DFT results

We ran DFT (LDA) on a (111) surface slab of Ti₃Ga (approximately 9 Å thick) and found that its work function φ is 4.5 eV. We ran DFT-HSE06 on a (10-10)-oriented surface of trigonal Y₃Ag₂Al (space group P-3m1, trigonal) (17.5 Å thin film) and found that its work function φ is 2.9 eV. When the (10-10) surface of Y3Cu2In3 (space group P-62m) (6.5 Å film) is calculated with HSE03, the work function φ is 3.3 eV. We ran DFT-r2SCAN on a (110)-oriented surface of cubic LaYNiCu (space group F-43m, cubic) (7.3 Å thin film) and found that its work function φ is 2.9 eV. When a (001) film of TiTaSn (about 7 Å thick) is calculated with DFT-r2SCAN, the work function φ is 4.1 eV. When the (110) surface of Pd2AgSb (space group Fm-3m) (4.6 Å film) is calculated with mBEEF, the work function φ is 4.5 eV. We ran WC on a (001) surface slab of CaLaSi₂ (approximately 13 Å thick, indexed in the ordered unit cell, with Sn on the outermost Si sites) and found that its work function φ is 4.0 eV. When the (11-20) surface of Zr2B (space group R3m) (7.9 Å film) is calculated with DFT-HSE06 (remark: doubtful: the cells may differ in a second way, such as a distortion that only some of them made, so their differences needn't come from the stated change), the work function φ is 3.2 eV. When the (001) surface of WCr (space group Imma) (8.5 Å film) is calculated with DFT-HSE06, the work function φ is 4.9 eV. When a (001)-oriented surface of orthorhombic Zn₂ZrGe₂ (space group Cmcm, orthorhombic) (9.5 Å thin film) is calculated with DFT-r2SCAN, the work function φ is 4.5 eV. We ran DFT-PBEsol on a (010)-oriented surface of monoclinic Co₂Pt₄CuAl (space group Cm, monoclinic) (6.8 Å thin film) and found that its work function φ is 4.9 eV. When a (10-10)-oriented surface of hexagonal Ca₃ZnAl₃Ge₂ (space group P-62m, hexagonal) (12.1 Å thin film) is calculated with BEEF-vdW, the work function φ is 3.1 eV. When the (001) surface of NbMo2 (space group I4/mmm) (4.8 Å film) is calculated with r2SCAN+SOC, the work function φ is 3.6 eV. We ran DFT-r2SCAN on a (110) film of Y3ZnGa2 (about 10 Å thick, with Sn for the outermost Ga) and found that its work function φ is 3.9 eV. When a (101)-oriented surface of tetragonal HfCuGeSi (space group P4/nmm, tetragonal) (10.3 Å thin film) is calculated with TASK, the work function φ is 4.7 eV. We ran DFT-PBEsol on the (110) surface of Nb5Mn4Ru (space group P4/mmm) (6.5 Å film) and found that its work function φ is 4.6 eV. When a (10-10)-oriented surface of trigonal Hf₂NbC₃ (space group P-3m1, trigonal) (8.4 Å thin film) is calculated with DFT-PBEsol, the work function φ is 3.7 eV. We ran r2SCAN+SOC on a (0001)-oriented surface of hexagonal IrRh₃Cu₃ (space group P6₃/m, hexagonal) (6.5 Å thin film) and found that its work function φ is 5.1 eV. When a (100)-oriented surface of tetragonal MgMnSi (space group P4/nmm, tetragonal) (3.8 Å thin film) is calculated with BEEF-vdW, the work function φ is 4.3 eV. When the (110) surface of Sc5Co4Sn (space group P4/mmm) (8.7 Å film) is calculated with DFT-PBEsol, the work function φ is 3.9 eV. We ran DFT-PBEsol on the (110) surface of MnRhPtAl (space group F-43m) (8.6 Å film) and found that its work function φ is 4.9 eV. We ran DFT-HSE06 on a (010)-oriented surface of monoclinic Zr₂IrP (space group P2₁/m, monoclinic) (5.7 Å thin film) and found that its work function φ is 3.6 eV. When a (100)-oriented surface of tetragonal MoCr₄ (space group I4/m, tetragonal) (9.7 Å thin film) is calculated with DFT-r2SCAN, the work function φ is 4.4 eV. We ran DFT-r2SCAN on the (010) surface of WAs2 (space group C2/m) (8.2 Å film) and found that its work function φ is 4.9 eV. We ran DFT-HSE06 on a (010)-oriented surface of orthorhombic TiTaAl₄ (space group Cmcm, orthorhombic) (12.2 Å thin film) and found that its work function φ is 4.1 eV. When the (010) surface of Sc6GeSe2S3 (space group C2/m) (5.6 Å film) is calculated with HSEsol, the work function φ is 2.9 eV. We ran DFT (LDA) on a (11-20)-oriented surface of rhombohedral HfInSe₂ (space group R3m, rhombohedral) (5.4 Å thin film) and found that its work function φ is 4.3 eV. We ran vdW-DF2 on a (110)-oriented surface of cubic TiTaFeCo (space group F-43m, cubic) (4.2 Å thin film) and found that its work function φ is 3.9 eV. We ran DFT-PBEsol on a (11-20)-oriented surface of rhombohedral Sc₂C (space group R-3m, rhombohedral) (13.2 Å thin film) and found that its work function φ is 2.8 eV. When a (10-10)-oriented surface of trigonal La₃Bi₂Se (space group P-3m1, trigonal) (7.8 Å thin film) is calculated with DFT-HSE06, the work function φ is 2.9 eV. We ran DFT-r2SCAN on a (110) surface slab of Fe₅WSi₄ (approximately 8 Å thick, indexed in the ordered unit cell, with Cr on the outermost Fe sites) (remark: doubtful) and found that its work function φ is 4.6 eV. When a (11-20)-oriented surface of hexagonal ZrNiCuAl (space group P-6m2, hexagonal) (6.2 Å thin film) is calculated with DFT-r2SCAN, the work function φ is 4.4 eV.